Simulation summary

Y2ScInN4 in P4mm, +1% (001) biaxial strain | GGA-PBEsol | theoretical direct gap Eg,dir 0.370 eV
BeZn3Se4 in P-4m2 | GGA-PBEsol | formation energy -0.68 eV/atom
Ca2Bi2O7 in P-1 | GGA-PBEsol | lowest Γ-point phonon frequency excluding acoustic modes (imaginary reported as negative) 36.81 cm⁻¹
LaZn2Ge2 in C2/m | GGA-PBEsol (remark: without LO-TO splitting) | highest phonon wavenumber at q = 0 (without LO–TO splitting) 204 cm⁻¹
Li2BeSiTe4 in I-4, at p = 6 GPa | PET-OMat-S (machine-learned potential) | average volume per atom 24.1 A^3/atom
antiperovskite Sr3SnO in Pm-3m, -0.8% [001] uniaxial strain | r²SCAN | lowest Γ-point phonon frequency excluding acoustic modes (imaginary reported as negative) 84.31 cm⁻¹
TaWRu4Pt2 in I4/mmm | optPBE-vdW | average volume per atom 15.0 A^3/atom
AgTeF6 in Fm-3m, +2.4% (111) biaxial strain | PET-MAD-S 1.6 (machine-learned potential) | lowest Γ-point phonon frequency excluding acoustic modes (imaginary reported as negative) 27.04 cm⁻¹
Ga3N2P in I-4m2 | HSE | formation energy -0.32 eV/atom
Rb2K3AuO2Te in Pmm2 | GGA-PBEsol (remark: without LO-TO splitting) | highest phonon wavenumber at q = 0 (without LO–TO splitting) 593 cm⁻¹
AgMgBi in C2/m | GGA-PBEsol | Debye temperature (elastic) 163.0 K
AuCu in I41/amd | r²SCAN | DOS within ~0.2 eV of EF 0.284 states/eV per atom | average Fermi velocity 10.87 10⁵ m/s